First-principles data

Li₂ClBr (#115) was studied in r2SCAN+D3(BJ), where its lowest optical phonon at the zone centre (negative if imaginary) equals 88.61 cm⁻¹, its mean electronic relative permittivity equals 2.566, its long-wavelength refractive index (mean over directions) equals 1.602 and its birefringence (extraordinary less ordinary index) equals -0.001. Within PBEsol, SrBaNI (#164) (remark: doubtful: two programs disagree under PBEsol) is found to have a mean lattice thermal conductivity at 300 K of 1.498 W/(m K), a lattice thermal conductivity along the c axis at 300 K of 1.059 W/(m K) and a mean lattice thermal conductivity at 300 K with a single isotope of each element of 1.499 W/(m K). Within r2SCAN, BaAg₂HfSe₃S (#1) is found to have a hole mass (harmonic mean over directions) of 0.402 m_e, a shear modulus (Hill average) of 11.06 GPa, a Young's modulus (Hill average) of 29.81 GPa, a highest zone-centre vibration of the computed cell of 350.8 cm⁻¹, an energy of mixing from BaAg2HfSe4 and BaAg2HfS4 in the I222 structure of 1.652 meV/atom and a Poisson's ratio (Hill average) of 0.348. Within BEEF-vdW, Al₄Se₃S₂ (#12) (in the unit cell of In₄Se₃S₂) is found to have a density of states within about 0.2 eV of the Fermi level of 0.309 states/eV per atom. Hf₃TiRh₄Sb₄ (#215) was studied in PET-OMat-S (machine-learned potential) (remark: without LO-TO splitting), where its highest zone-center phonon frequency equals 230 cm⁻¹. Within PBEsol, Sc2Te3 (C2/c) (remark: without LO-TO splitting) is found to have a highest zone-center phonon frequency of 253 cm⁻¹. ZnGePAs (#160) (under an applied pressure of 2 GPa) was studied in PBEsol, where its lowest optical phonon at the zone centre (negative if imaginary) equals 61.96 cm⁻¹. Within BEEF-vdW, MoTiSiGe₃ (#5) (under biaxial strain of -0.75% in the (010) plane) is found to have a volume of 15 Å³ per atom. TaNb3C4 (I4/mmm) was studied in PBEsol, where its bulk modulus equals 328 GPa. PtPd₃ (#187) was studied in EAM (force field), where its volume equals 15 Å³ per atom. SnSi5C6 (P3m1) (-2.4% biaxial strain in the (0001) plane) was studied in r2SCAN, where its computed band gap equals 0.8 eV. LiTiPdGa (#216) was studied in r2SCAN, where its lattice constant a equals 6.096 Å, its density equals 6.772 g/cm³ and its mean distance to the nearest neighbour equals 2.640 Å.